Calculated properties

HSE predicts that the (100) surface of TiPd7 [I4/mmm] (9.7 Å film) has a vacuum work function of 4.76 eV.
DFT-LDA gives LiCl2 [P-1] a theoretical energy separation between the highest filled and lowest empty states of 2.397 eV.
r2SCAN+D3(BJ)-ATM predicts that KAsF<sub>6</sub>(11-20) [R-3m, #166] (3.7 Å thick film) has an ionisation energy of 9.88 eV.
HSE predicts that the (100) face of TiMo<sub>2</sub>Al<sub>2</sub> intermetallic [P4/mbm, #127] (6.7 Å thick film) (remark: doubtful: it includes the strain energy of another functional's geometry) has a surface energy σ of 2.98 J/m2.
MACE-MPA-0 (machine-learned potential) predicts that a neutral lead monovacancy (site 4 of 6) in Pb<sub>6</sub>SSe<sub>2</sub>Te<sub>3</sub> [P3m1, #156] (36-atom supercell, referenced to the pure elements) has a defect formation energy of 1.37 eV.
r²SCAN gives a gallium-for-magnesium substitution (site 2 of 2) in ordered Mg<sub>0.75</sub>Hg<sub>0.25</sub>S [Pmn2<sub>1</sub>, #31] (1 out of 12) a unit-cell edge length a of 8.106 angstrom, a lattice parameter b of 7.053 angstrom, a c-axis lattice parameter of 6.597 angstrom, an average distance from the dopant site to its 4 nearest neighbors of 2.318 angstrom and a per-atom volume change ΔV/V<sub>0</sub> of 0.492 %.
MACE-MPA-0 (machine-learned potential) gives the (001) face of zirconium titanium nitride (Zr<sub>2</sub>Ti<sub>2</sub>N<sub>3</sub>) [C2/m, #12] (5.1 Å thick film) a surface energy σ of 1.83 J/m2.
DFT-LDA predicts that the (100) face of cesium lead bromide (Cs<sub>2</sub>PbBr<sub>4</sub>) [C2/m, #12] (6.2 Å thick film) (remark: doubtful: it includes the strain energy of another functional's geometry) has a surface energy σ of 0.19 J/m2.